DFT results

[r2SCAN+U+rVV10] RbCuVCl6 in C2: magnitude of e²qQ/h at the Cu site = 76.8 MHz, maximum copper nuclear quadrupole resonance (NQR) frequency = 38.4 MHz, EFG tensor eigenvalue V_zz for V = -8.32 ×10²¹ V/m², electric field gradient asymmetry η at the vanadium nucleus = 0.28, magnitude of e²qQ/h at the V site = 10.5 MHz, maximum vanadium nuclear quadrupole resonance (NQR) frequency = 2.23 MHz
[r²SCAN] tetragonal Pt2PdTi in P4/mmm, No. 123: ε_2^inter(3 eV) = 33, ε_2^inter(5 eV) = 6.6